Computed values

Formula, Space group, Case, Method, Remark, Result
ordered In₀.₅Ga₀.₅Te, -, "Pb on the Ga site (PbGa) in a sheet, 1/9 substitution", HSE06@PBE, doubtful, net spin magnetization integrated over the cell 0.999 μ_B
BiSbS3, Cm, "Cd substituting for Bi (3-fold site), 1 in 6", PBE+D3(BJ), doubtful, net spin magnetization integrated over the cell 0.011 μ_B; maximum site-projected spin moment 0.012 μ_B
Ga6P5As, P3m1, "neutral H interstitial, 48-atom cell", DFT-PBE, doubtful, net spin magnetization integrated over the cell 0.495 μ_B; maximum site-projected spin moment 0.068 μ_B
calcite-type scandium borate, -, "Sn on the Sc site (SnSc), doped with 25% tin", DFT-PBEsol, -, net spin magnetization integrated over the cell 0.919 μ_B; maximum site-projected spin moment 0.345 μ_B